HSE06 gives interstitial cobalt (Co(i)) in m-hafnium oxide (charge 0, spin 1/2, about C1 symmetry, nucleus: O with 1 Co at 1.98 Å and 4 Hf at 2.17 to 2.32 Å, 1.98 Å from the atom with the most spin) an oxygen-17 hyperfine interaction tensor eigenvalue closest to zero of -11.1 MHz, an intermediate-magnitude principal value of the ¹⁷O hyperfine tensor of -12.8 MHz, a ¹⁷O A-tensor eigenvalue of largest magnitude of -16.6 MHz and a core contribution to the ¹⁷O Fermi contact term of -0.72 MHz.
HSE06 gives Fe on Ti's site in anatase TiO2 (space group I41/amd) (charge 0, spin 2, about D2d symmetry, nucleus: O with 2 Ti at 1.91 to 1.95 Å and 1 Fe at 1.96 Å, 1.96 Å from the atom with the most spin, mean of 4 alike) an oxygen-17 hyperfine interaction tensor eigenvalue closest to zero of -11.4 MHz, an intermediate-magnitude principal value of the ¹⁷O hyperfine tensor of -13.4 MHz, a ¹⁷O A-tensor eigenvalue of largest magnitude of -16.4 MHz and a core contribution to the ¹⁷O Fermi contact term of 2.26 MHz.
HSE06 predicts that Al on Si's site next to N on O's site in α-quartz SiO2 (space group P3221) (charge +1, spin 1/2, about C1 symmetry, nucleus: O with 1 Si at 1.59 Å and 1 Al at 1.69 Å, 2.61 Å from the atom with the most spin) has an oxygen-17 hyperfine interaction tensor eigenvalue closest to zero of -7.78 MHz, an intermediate-magnitude principal value of the ¹⁷O hyperfine tensor of -8.21 MHz, a ¹⁷O A-tensor eigenvalue of largest magnitude of -14.4 MHz and a core contribution to the ¹⁷O Fermi contact term of 1.34 MHz.
HSE06 predicts that N on O's site next to N on O's site in alpha-Al2O3 (space group R-3c) (charge +1, spin 1/2, about C1 symmetry, nucleus: O with 4 Al at 1.83 to 2.03 Å, 2.87 Å from the atom with the most spin) has an oxygen-17 hyperfine interaction tensor eigenvalue closest to zero of -3.26 MHz, an intermediate-magnitude principal value of the ¹⁷O hyperfine tensor of -3.33 MHz, a ¹⁷O A-tensor eigenvalue of largest magnitude of -12.2 MHz and a core contribution to the ¹⁷O Fermi contact term of 2.14 MHz.
HSE06 gives zinc at the silicon position (Zn(Si)) in sinoite (disilicon dinitride oxide) (charge 0, spin 1, about C1 symmetry, nucleus: O with 2 Si at 1.61 to 1.63 Å, 2.66 Å from the atom with the most spin) an oxygen-17 hyperfine interaction tensor eigenvalue closest to zero of -4.19 MHz, an intermediate-magnitude principal value of the ¹⁷O hyperfine tensor of -4.21 MHz, a ¹⁷O A-tensor eigenvalue of largest magnitude of -10.6 MHz and a core contribution to the ¹⁷O Fermi contact term of 1.53 MHz.
HSE06 gives a fluorine–oxygen defect pair (F(C)–O(i)) in 4H-silicon carbide (space group P6_3mc, no. 186) (4H polytype, charge 0, spin 1/2, on the quasi-cubic site of C, about Cs symmetry, nucleus: O with 2 Si at 1.64 to 1.65 Å, part of the defect, 2.79 Å from the atom with the most spin) (remark: probably depends on the cell's size) an oxygen-17 hyperfine interaction tensor eigenvalue closest to zero of -47.5 MHz, an intermediate-magnitude principal value of the ¹⁷O hyperfine tensor of -48.1 MHz, a ¹⁷O A-tensor eigenvalue of largest magnitude of -52.4 MHz and a core contribution to the ¹⁷O Fermi contact term of -0.35 MHz.
HSE06 gives iron at the gallium position (Fe(Ga)) in monoclinic gallium oxide (charge +1, spin 2, on the Ga site with 6 O at a mean 2.00 Å, about C1 symmetry, nucleus: O with 1 Fe at 1.84 Å and 2 Ga at 1.90 to 2.06 Å, 1.84 Å from the atom with the most spin) (remark: the ground state is unsure) an oxygen-17 hyperfine interaction tensor eigenvalue closest to zero of 1.42 MHz, an intermediate-magnitude principal value of the ¹⁷O hyperfine tensor of -8.68 MHz, a ¹⁷O A-tensor eigenvalue of largest magnitude of -14.1 MHz and a core contribution to the ¹⁷O Fermi contact term of 1.06 MHz.
HSE06 gives nitrogen at the oxygen position (N(O)) in bixbyite indium oxide (charge +3, spin 1, about C1 symmetry, nucleus: O with 4 In at 2.15 to 2.25 Å, 2.86 Å from the atom with the most spin) an oxygen-17 hyperfine interaction tensor eigenvalue closest to zero of -0.63 MHz, an intermediate-magnitude principal value of the ¹⁷O hyperfine tensor of -1.96 MHz, a ¹⁷O A-tensor eigenvalue of largest magnitude of -7.90 MHz and a core contribution to the ¹⁷O Fermi contact term of 2.22 MHz.
HSE06 gives an oxygen divacancy (Va(O)–Va(O)) in baddeleyite (zirconia) (charge -1, spin 1/2, on the O site with 4 Zr at a mean 2.21 Å and the O site with 4 Zr at a mean 2.21 Å, about Ci symmetry, nucleus: O with 3 Zr at 2.05 to 2.15 Å, 3.69 Å from the atom with the most spin, mean of 2 alike) an oxygen-17 hyperfine interaction tensor eigenvalue closest to zero of -2.38 MHz, an intermediate-magnitude principal value of the ¹⁷O hyperfine tensor of -2.42 MHz, a ¹⁷O A-tensor eigenvalue of largest magnitude of -3.90 MHz and a core contribution to the ¹⁷O Fermi contact term of 0.17 MHz.
HSE06 gives a gallium–oxygen defect pair (Ga(Zn)–O(i)) in IGZO (space group P2/m, no. 10) (Ga and Zn ordered in rows, charge 0, spin 1/2, about C1 symmetry, nucleus: O with 2 Ga at 1.81 to 1.88 Å, part of the defect and with the most spin) (remark: this charge is never the stable one) an oxygen-17 hyperfine interaction tensor eigenvalue closest to zero of 34.1 MHz, an intermediate-magnitude principal value of the ¹⁷O hyperfine tensor of 35.5 MHz, a ¹⁷O A-tensor eigenvalue of largest magnitude of -239 MHz and a core contribution to the ¹⁷O Fermi contact term of 78.1 MHz.
HSE06 predicts that a vacancy of Sn next to interstitial H in rutile SnO2 (space group P42/mnm) (charge -2, spin 1/2, about C1 symmetry, nucleus: O with 3 Sn at 2.07 to 2.08 Å, 2.65 Å from the atom with the most spin) has an oxygen-17 hyperfine interaction tensor eigenvalue closest to zero of -0.16 MHz, an intermediate-magnitude principal value of the ¹⁷O hyperfine tensor of -0.83 MHz, a ¹⁷O A-tensor eigenvalue of largest magnitude of -33.2 MHz and a core contribution to the ¹⁷O Fermi contact term of 8.86 MHz.
HSE06 gives vanadium (V, which isn't a vacancy) on Zn's site in wurtzite ZnO (space group P63mc) (charge +2, spin 1/2, about Cs symmetry, nucleus: O with 4 Zn at 1.95 to 1.99 Å, 3.79 Å from the atom with the most spin, mean of 2 alike) an oxygen-17 hyperfine interaction tensor eigenvalue closest to zero of -0.48 MHz, an intermediate-magnitude principal value of the ¹⁷O hyperfine tensor of -0.58 MHz, a ¹⁷O A-tensor eigenvalue of largest magnitude of -1.32 MHz and a core contribution to the ¹⁷O Fermi contact term of 0.04 MHz.
HSE06 predicts that interstitial H next to interstitial O in hexagonal La2O3 (space group P-3m1) (charge 0, spin 1/2, about Cs symmetry, nucleus: O with 1 O at 2.02 Å and 4 La at 2.32 to 2.54 Å, with the most spin) (remark: this charge is never the stable one) has an oxygen-17 hyperfine interaction tensor eigenvalue closest to zero of -19.2 MHz, an intermediate-magnitude principal value of the ¹⁷O hyperfine tensor of -20.1 MHz, a ¹⁷O A-tensor eigenvalue of largest magnitude of -263 MHz and a core contribution to the ¹⁷O Fermi contact term of 70.6 MHz.
HSE06 predicts that phosphorus at the oxygen position (P(O)) in magnesium oxide (charge +2, spin 1/2, about C2 symmetry, nucleus: O with 6 Mg at 1.94 to 2.14 Å, 3.15 Å from the atom with the most spin, mean of 2 alike) (remark: this charge is never the stable one) has an oxygen-17 hyperfine interaction tensor eigenvalue closest to zero of 1.45 MHz, an intermediate-magnitude principal value of the ¹⁷O hyperfine tensor of 1.58 MHz, a ¹⁷O A-tensor eigenvalue of largest magnitude of 1.71 MHz and a core contribution to the ¹⁷O Fermi contact term of -0.22 MHz.